First-principles data

crystal & method & interfacial energy σ [J/m²] \\
\hline
CuSe2/diamond (110) stack & r2SCAN & 4.13 \\
Y3Si5/Si (001) stack, with segregated As & r2SCAN & 0.81 \\